First-principles data

vdW-DF2 gives AlH3(NEtMe2) adsorbed on bare Cu(111) (coverage 1.14 per nm², intact) (remark: at best metastable, as a reacted form is lower in r2SCAN+rVV10) a shortest H-Cu bond length between adsorbate and surface of 1.73 angstrom. HSE06 (partly with r2SCAN force constants) + T-matrix and Boltzmann transport gives a Co_B center in c-boron monophosphide (charge +1, 1 unpaired electron, no free-carrier scattering) (remark: the same calculation in r2SCAN missed its lab check on dopants that give free carriers; leaves out scattering by the defect's spin or reorientation; rough, as its spin state depends on the k-points) a lattice thermal conductivity (LTC) with 1 × 10^17 defects/cm^3 at T = 300 K of 523 W/(m·K), a κ_lat(300 K) at a defect concentration of 1×10¹⁸ cm⁻³ of 456 W/(m·K), a lattice heat conductivity for 1 × 10¹⁹ defects per cubic centimeter at 300 K of 279 W/(m·K) and a lattice thermal conductivity (LTC) with 1 × 10^20 defects/cm^3 at T = 300 K of 99.9 W/(m·K).